First-principles data

We ran rev-vdW-DF2 on the dissociation of adsorbed RuCl4 into adsorbed RuCl3 and Cl on B-precovered Ru(0001) (23.6 B atoms per nm²) (lateral cell area: 1.02 nm²) (remark: this method missed its lab check on clean surfaces' barriers; the surface itself rearranges; a bond is so stretched that an adsorbate may be little more than its pieces; an adsorbed state may be short-lived; the layer has a lower arrangement that the search missed; the barrier may be far too high, as the path may not begin at the reactant's lowest pose; the layer rearranges into a higher form than its reference, and a lower one may exist; the search may have missed a lower arrangement of the layer) and found that its energy barrier for the surface reaction from the adsorbed initial state is 0.50 eV.

When CH3C(CH2)N(ads) → CH2C(CH2)N(ads) + H(ads) on Al/Cu-terminated η2-CuAl(001) in the b < c < a axis setting is calculated with RPBE//rev-vdW-DF2 (remark: the barrier may be too low, as DFT didn't follow the whole path), the energy barrier for the surface reaction from the adsorbed initial state is 1.23 eV.

We ran r2SCAN+rVV10//rev-vdW-DF2 on the reaction cyclo[CCH2CHCHCHCHCH2CH]* → cyclo[CCCH2CHCHCHCHCH2]* + H* on Al/Cu-terminated θ-CuAl2(101) (remark: the same calculation in rev-vdW-DF2 missed its lab check; the surface itself rearranges) and found that its energy barrier for the surface reaction from the adsorbed initial state is 1.44 eV.

We ran r2SCAN+rVV10//rev-vdW-DF2 on the reaction Rh(EtCp)(cod)* → Rh(EtCp)* + cod* on Rh(211) precovered with 7.9 NH per nm² (1.78 nm² cell, cod: 1,5-cyclooctadiene) (remark: the same calculation in rev-vdW-DF2 missed its lab check on clean surfaces' barriers; the energy of spin polarization is rev-vdW-DF2's; DFT didn't follow the whole path; the slab's lower magnetic state isn't used) and found that its energy barrier for the surface reaction from the adsorbed initial state is 1.84 eV and its transition-state energy relative to the gas-phase reactant is 0.58 eV.